[r2SCAN+rVV10] cotunnite-type Br2Pb (Pnma), (100) surface plane, terminated by Br over Br and Pb: unoccupied surface-state depth (E_c − E_ss) = 0.23 eV, average surface stress (f_xx + f_yy)/2 (positive in tension) = 0.6 N/m
[r²SCAN] H2O4PTl (P21/c), (10-2) surface plane, terminated by a half layer of Tl2H over O: unoccupied surface-state depth (E_c − E_ss) = 0.50 eV, average surface stress (f_xx + f_yy)/2 (positive in tension) = -0.1 N/m
[r²SCAN] BiLa3O3 (C2/m), (010) surface plane, terminated by BiLa3O3 over BiLa3O3: unoccupied surface-state depth (E_c − E_ss) = 0.47 eV, average surface stress (f_xx + f_yy)/2 (positive in tension) = -0.2 N/m
[r²SCAN] ClO4Sb3 (P2/c), (110) surface plane, terminated by Sb over O: unoccupied surface-state depth (E_c − E_ss) = 0.12 eV, average surface stress (f_xx + f_yy)/2 (positive in tension) = -0.5 N/m
[r²SCAN] CaMg2N2 (P-3m1), (10-12) surface plane, terminated by a half layer of Ca over Mg: unoccupied surface-state depth (E_c − E_ss) = 1.54 eV, average surface stress (f_xx + f_yy)/2 (positive in tension) = 0.8 N/m
[r²SCAN] Mg3O4Zn (P4/mmm), (110) surface plane, terminated by Mg3O4Zn over Mg3O4Zn: unoccupied surface-state depth (E_c − E_ss) = 0.47 eV, average surface stress (f_xx + f_yy)/2 (positive in tension) = 3.7 N/m
[r2SCAN+U] CaO2V (R-3m), (21-34) surface plane, terminated by CaO2V over CaO2V: unoccupied surface-state depth (E_c − E_ss) = 1.68 eV, average surface stress (f_xx + f_yy)/2 (positive in tension) = 1.2 N/m
[r²SCAN] wurtzite BeTe (P63mc), (11-20) surface plane, terminated by BeTe over BeTe: unoccupied surface-state depth (E_c − E_ss) = 0.16 eV, average surface stress (f_xx + f_yy)/2 (positive in tension) = 0.2 N/m
[r²SCAN] Cu2SSe2Si (Cmc21), (310) surface plane, terminated by Se (out of SiSe2S) over Cu, SiSeS (out of SiSe2S) and Cu: unoccupied surface-state depth (E_c − E_ss) = 0.11 eV, average surface stress (f_xx + f_yy)/2 (positive in tension) = 0.3 N/m
[r2SCAN+U] MgO2V (R-3m), (10-14) surface plane, terminated by MgO2V over MgO2V: unoccupied surface-state depth (E_c − E_ss) = 1.43 eV, average surface stress (f_xx + f_yy)/2 (positive in tension) = 2.9 N/m
[r²SCAN] AlMgO4Sc (R3m), (11-20) surface plane, terminated by AlMgO4Sc over AlMgO4Sc: unoccupied surface-state depth (E_c − E_ss) = 0.61 eV, average surface stress (f_xx + f_yy)/2 (positive in tension) = 1.2 N/m
[r2SCAN+U+rVV10] CsI3Mn (P63/mmc), (11-20) surface plane, terminated by a half layer of CsMnI over 2 I: unoccupied surface-state depth (E_c − E_ss) = 0.19 eV, average surface stress (f_xx + f_yy)/2 (positive in tension) = 0.1 N/m